TaTi2O6 (space group P42/mnm) | PBEsol | density of states within about 0.4 eV of the Fermi energy: 0.508 states/eV per atom | spin polarization around the Fermi energy: 31.39 % | maximum site-projected spin moment: 0.259 μB
palladium selenide Pd3Se8 (space group R-3), substitutional copper impurity at the palladium site, 1/9 substitution | r²SCAN+rVV10 | density of states within about 0.4 eV of the Fermi energy: 0.539 states/eV per atom
Mo3SnS7Te (space group P3m1) | rVV10 | density of states within about 0.4 eV of the Fermi energy: 0.119 states/eV per atom
intermetallic Mg3Pt3Al2 (space group P63/mcm), substitutional indium impurity at the aluminum site, 1/8 substitution | PBEsol | density of states within about 0.4 eV of the Fermi energy: 0.369 states/eV per atom
palladium gold arsenide Pd5AuAs (space group P4/mmm), substitutional indium impurity at the palladium site (11-fold site), 1/20 substitution | HISS | density of states within about 0.4 eV of the Fermi energy: 0.319 states/eV per atom
hexagonal BaFeO3, neutral oxygen self-interstitial, 30 atoms/cell | LDA | density of states within about 0.4 eV of the Fermi energy: 0.289 states/eV per atom | spin polarization around the Fermi energy: -36.96 % | net spin magnetic moment per cell: 19.62 μB | maximum site-projected spin moment: 3.433 μB
TaNb2CN2 (space group P-6m2) | HSE06 | density of states within about 0.4 eV of the Fermi energy: 0.266 states/eV per atom
La8PtAs3Te4 (space group R-3m), substitutional selenium impurity at the tellurium site (site 1 of 2), 1/8 substitution | r2SCAN | density of states within about 0.4 eV of the Fermi energy: 0.600 states/eV per atom
Au3Sn3Bi (space group R-3) | HISS | density of states within about 0.4 eV of the Fermi energy: 0.353 states/eV per atom
AlInGa6As2Sb6 (space group Cm) | SOGGA | density of states within about 0.4 eV of the Fermi energy: 0.067 states/eV per atom
intermetallic W4Pt4Ag3Au (space group I4mm) | PBEsol | density of states within about 0.4 eV of the Fermi energy: 0.417 states/eV per atom | energy relative to the composition-weighted average of WPtAg and WPtAu in their P4/nmm forms: -8.497 meV/atom
intermetallic Nb2Ru2Au (space group P4/mbm), neutral gold vacancy, 30 atoms/cell | r2SCAN | density of states within about 0.4 eV of the Fermi energy: 0.639 states/eV per atom
YRhAu2 (space group I-4m2), neutral Rh-on-Au antisite (site 2 of 2), 32-atom cell | TASK | density of states within about 0.4 eV of the Fermi energy: 0.447 states/eV per atom
intermetallic Rh3Cu (space group C2/m), neutral oxygen interstitial, 32 atoms/cell | r²SCAN+D3(BJ)-ATM | density of states within about 0.4 eV of the Fermi energy: 1.228 states/eV per atom
niobium copper silicide Nb5Cu4Si4 (space group I4/m) | vdW-DF-C09 | density of states within about 0.4 eV of the Fermi energy: 0.343 states/eV per atom
intermetallic Hf5AlSn2 (space group C2/c), substitutional tantalum impurity at the hafnium site (15-fold site), 1/20 substitution | HISS | density of states within about 0.4 eV of the Fermi energy: 0.550 states/eV per atom